First-principles data

porous organosilicate glass (SiCOH) with a CH3:Si ratio of 2:3 (Si27C18O45H54 model), reaction Si-CH3 + HBr → Si-Br + CH4 of one molecule with one Si-CH3 bond, one representative 1.84 Å Si–C bond, first shell of attacked Si: 3 O + 1 C, of leaving C: 3 H + 1 Si at 110°, 111° and 111° from the bond, values for the reacted structure
functional: r²SCAN+rVV10
remark: the glass is a bond-switching model
r(Si_attacked–Br_molecule): 2.20 Å

Al(CH3)2 adsorbed on Al-terminated θ-CuAl2(001) precovered with 3.8 (Cp) per nm², 1.83 nm² cell
functional: rev-vdW-DF2
remark: this method missed its lab check on clean surfaces; the surface itself rearranges; an adsorbed state may be short-lived; the search may have missed a lower arrangement of the layer; the clean surface's cell may differ in width
ΔE_ads relative to the clean surface (positive = weaker adsorption): 0.68 eV

interstitial Mn in amorphous Al2O3, mean of per-cell minimum-energy sites
functional: PBEsol on r²SCAN geometries
remark: not checked against measurements; a learned potential made the glass; charge or spin leaves the guest in some cells
(2+/+) thermodynamic transition level above the valence band edge: 2.77 eV

near-interface Ga vacancy, Al2O3 on As-terminated (001) In0.5Ga0.5As, interface 2 (lower, As-terminated In0.5Ga0.5As (001) vs Al2O3), 8.4 Å into In0.5Ga0.5As, site with 4 As bonds
functional: DFT-HSE06
remark: one site in one model; the defect moves or rebonds away from this site; not converged with the cell's size; this method missed its lab check
effective U for charge state 0: -0.35 eV

perfect crystal of hcp Ru, minimal cell that admits no slip, under tension along the (30-31) plane normal at 0 K, no transverse strain or shear, positive stress means tension
functional: RPBE
stress along the loading direction at 18% strain: 43.1 GPa
stress along the loading direction at 19.5% strain: 43.3 GPa
stress along the loading direction at 20.25% strain: 43.2 GPa
stress along the loading direction at 21% strain: 43.1 GPa
stress along the loading direction at 24% strain: 41.7 GPa
stress along the loading direction at 27% strain: 39.6 GPa

AlH(CH3)2* → AlH(CH3)* + CH3* step on a mixed Al/Sc-terminated Al3Sc(111) slab carrying 3.0 co-adsorbed Cp per nm², 2.03 nm² surface supercell
functional: RPBE//rev-vdW-DF2
remark: this method puts whole depositions too far uphill; the surface itself rearranges; may include a further rebuilding of the surface
energy change of the surface reaction, each species adsorbed on its own: -0.07 eV

*CH3CH(CH3)O → *CH3CHCH3 + *O on the Si/Ti-terminated Ti5Si3(0001) facet
functional: harmonic transition-state theory on rev-vdW-DF2
remark: this method missed its lab check on barriers; the program warned about an electronic state
log10(k_f/s⁻¹) at 200 °C: 7.4
log10(k_f/s⁻¹) at 300 °C: 8.6
log10(k_f/s⁻¹) at 400 °C: 9.4

amorphous In-Ga oxide (In:Ga = 2:1), O atom (bonded to 3 In at 2.07 to 2.14 Å), defect-free, quenched sample 5
functional: HSE06 on r²SCAN geometries
remark: such values missed their lab check; a learned potential made the glass
nuclear quadrupole coupling constant C_Q of ¹⁷O: 5.71 MHz